Crystal	System	Theory	Remark	Result
gas-phase reaction As(iPr)3 → AsH(iPr)2 + propene	-	transition-state theory on ωB97M(2)//PBE0-D3(BJ)	not checked against measurements	log10 k_uni (s⁻¹) in the high-pressure limit at 200 °C -16.8; log10 k_uni (s⁻¹) in the high-pressure limit at 300 °C -11.5; log10 k_uni (s⁻¹) in the high-pressure limit at 400 °C -7.7
sinoite (Si₂N₂O)	O_N-V_Si, charge -3, atom: Si with 3 O at 1.60 to 1.67 Å and 1 N at 1.73 Å, part of the defect	HSE06 ΔSCF on r2SCAN geometries	such values missed their lab check; the frozen core may make Si's shifts 10 to 20% too large	Si 2p binding energy shift with respect to the pristine bulk -1.20 eV